First-principles data

transition-state theory on r2SCAN+rVV10 gives the reaction O-SiMe2(NMe2)* + NH2 → O-SiMe2(NMeCH2)* + NH3 (hydrogen abstraction by a radical; following O-H* + SiMe2(NMe2)2 → O-SiMe2(NMe2)* + HNMe2; the grafted Si is bonded to one O of the surface) on hydroxylated α-cristobalite SiO2(101) with 4.9 single silanols per nm² (1.63 nm² cell) (remark: not checked against measurements; depends on whether the radical takes a hydrogen bond) a log10 of the rate of crossing the barrier in s⁻¹ (from the gas at 1 Torr, per free site, 100 °C) of 3.9, a log10 of the rate of crossing the barrier in s⁻¹ (from the gas at 1 Torr, per free site, 200 °C) of 3.8, a log10 of the rate of crossing the barrier in s⁻¹ (from the gas at 1 Torr, per free site, 300 °C) of 3.7 and a log10 of the rate of crossing the barrier in s⁻¹ (from the gas at 1 Torr, per free site, 400 °C) of 3.7.

r2SCAN with semicore states gives an O atom (bonded to 1 In, 2 Ga and 1 Zn at 1.85 to 2.21 Å) in amorphous InGaZnO4 (defect-free, quenched sample 6) (remark: such values missed their lab check; a learned potential made the glass) a quadrupole coupling C_Q of ¹⁷O of -1.99 MHz.

PBEsol ΔSCF on r2SCAN+rVV10 geometries predicts that a Cl atom (bonded to Ga; accepting 2 H bonds from O) of intact adsorbed GaCl on hydroxylated α-Al2O3 (0001) facet with bridge-bonded OH at a surface concentration of 15.3/nm² (coverage 0.73 per nm²) (remark: not checked against measurements; partly dissociated, with a bond stretched by over 18%) has a core-level Cl 2p3/2 binding-energy shift (relative to Cl bonded to Ga in gaseous GaCl) of -3.25 eV.

DFT-r2SCAN predicts that Mg_Ga at the perfect basal screw dislocation in GaN (P6_3mc) (Burgers vector 1/3⟨11-20⟩, line along ⟨11-20⟩, core structure: shuffle set, in the middle of a six-membered ring, one defect per 12.7 Å of line) (remark: this method missed its lab check in Si) has a binding energy to the dislocation (positive if they attract, Fermi level 0.16 eV above the valence band) of 0.85 eV and a binding energy to the dislocation (positive if they attract, Fermi level 2.15 eV above the valence band) of 0.70 eV.

ωB97M-V//ωB97X-D3(BJ) predicts that dissociative electron attachment to gas-phase CF3CF=CH2 giving H⁻ + CF3CFCH (parent molecule: 2,3,3,3-tetrafluoropropene) (remark: not checked against measurements) has a thermochemical threshold energy at 0 K of 4.18 eV.

DFT-HSE06 gives monoclinic (P21/c) Hf0.5Zr0.5O2 with Gd on 3.12% of the cation sites and F on 1.56% of the anion sites (stress-free, one quasi-random Zr16Hf15GdO63F cell) (remark: not checked against measurements; 4f levels left out) a calculated band gap (counting any defect levels) of 5.47 eV.

B2GP-PLYP-D3(BJ)//ωB97X-D3(BJ) predicts that the Ru⁺ + S + 2e⁻ channel of gas-phase RuS electron ionization (remark: not checked against measurements; includes a large, rough spin-orbit shift; an atom's spin-orbit lowering may be too small) has a thermochemical threshold energy at 0 K of 11.23 eV.

r2SCAN+rVV10 gives the P21/c monoclinic phase of ZrO2 with Ca dopants at 6.25% of cation sites and charge-neutralizing O vacancies at 3.12% of sites (clamped to the polar phase's (111) plane at +2% biaxial strain, in its own lowest orientation, one quasi-random Zr30Ca2O62 cell) a volume per cation site of 34.37 Å³ and a mean in-plane stress (positive if tensile) of -1.6 GPa.

ωB97M-V//ωB97X-D3(BJ) gives the gas-phase dissociative electron attachment e⁻ + MgH(tBu) → Mg(tBu)⁻ + H (remark: not checked against measurements) a thermochemical threshold energy at 0 K of 1.93 eV.

r2SCAN+rVV10//rev-vdW-DF2 gives the surface step CCHCCHO* + O* → CCHCCO* + OH* on the (10-11) face of ruthenium (remark: the same calculation in rev-vdW-DF2 missed its lab check) an activation barrier from the separately adsorbed reactants of 1.87 eV.

r2SCAN ΔSCF on r2SCAN+rVV10 geometries gives an Al atom (in AlCl2; bonded to 2 Cl, and to Si of the surface) of the adsorbed product of the step Si-H* + AlCl3 → Si-AlCl2* + HCl on H/Si(100)-(2×1) (1 ML, one H per dimer atom) (coverage 0.85 per nm²) (remark: its lab check passed, but had no case like this; its calibration, in a metal, may not carry over; the product may have lower forms) a core-level Al 2p3/2 binding energy (from the vacuum level of the adsorbate-free surface, calibrated to one measured line) of 79.38 eV.

DFT-HSE06 predicts that dysprosium-site germanium in cubic dysprosium(III) oxide (at the 8a Wyckoff position, CN = 6 (O), d_avg = 2.28 Å, Δμi = 0 for all exchanged species, referenced to the pure elements) (remark: the guest's 4f shell is frozen; not checked against measurements) has a formation energy with Fermi level in mid gap of 5.67 eV, a most stable charge with Fermi level in mid gap of 1 e, a formation energy with Fermi level at valence band top (charge +1) of 2.93 eV and a formation energy with Fermi level at valence band top (charge -1) of 10.50 eV.